First-principles data

Within r2SCAN, the (112) surface of Sc4ZrN5 [I4/mmm] is found to have an electron work function of 2.3 eV.

Within rev-vdW-DF2, the (0001) surface plane of CdI2-type rhodium ditelluride is found to have an electron work function of 5.2 eV.

The (10-14) surface plane of intermetallic Fe8Al3 [No. 166] was studied in r2SCAN, where its electron work function equals 3.9 eV.

Within r2SCAN, the (110) surface of TaOs [Pm-3m] is found to have an electron work function of 4.5 eV.